First-principles data

| Crystal | Symmetry | System | Theory | Remark | Result |
|---|---|---|---|---|---|
| N3NbTiV | Imm2, orthorhombic | - | TPSS | - | average volume per atom 9.9 A^3/atom |
| HfO8SiSnTi | I-4m2, tetragonal | at 12 GPa | HSE06 hybrid DFT | - | calculated lowest direct bandgap 4.775 eV |
| Br2Ti | - | freestanding sheet, +2.4% uniaxial strain along a shortest lattice vector | HSE06 hybrid DFT | - | EA 4.21 eV |
| SeTeW | - | freestanding sheet | PET-OMat-S (machine-learned potential) | without LO-TO splitting | top zone-centre optical mode 276 cm^-1 |